First-principles data

Within hybrid DFT (HSE06), ordered In₀.₆Ga₀.₂Al₀.₂As₀.₄Sb₀.₆ (Cm) is found to have a conduction-band effective mass of 0.04 m₀.